Crystal & System & Method & Remark & E$_{seg}$,min (from a substitutional site in bulk CuAl$_2$, negative if bound) [eV] \\
\hline
Cl on the Al site at the metastable θ-CuAl$_2$(001) (Al-terminated)‖WC-type TaN(0001) (N-terminated) coincidence interface & interfacial solute density of one atom per 1.08 nm², 3:15 surface cells in coincidence at 15°, TaN side strained by 0.1% and -3.7% & DFT-PBEsol & not checked against measurements; an idealized interface, with no sites tried inside the TaN; the clean interface may be only metastable; may depend strongly on the coverage; a lower structure may exist; the solute relaxes over 1 Å off that site & -0.96 \\
W-for-Cu substitution at the coincidence-site-lattice interface of θ-CuAl$_2$(001) (Al-terminated) and α-quartz SiO$_2$(0001) (O-terminated) & interfacial solute density of one atom per 1.08 nm², 3:5 surface cells in coincidence at 15°, SiO$_2$ side strained by 3.5% and -0.4% & DFT (r2SCAN) & not checked against measurements; an idealized interface, with no sites tried inside the SiO2; the partner has distorted & -1.20 \\
substitutional Sn on Al sites at the (112)[1$\bar{1}$0] symmetric tilt grain boundary of θ-phase CuAl$_2$ & 0.83 nm² per solute atom & DFT-PBEsol & not checked against measurements & -0.22 \\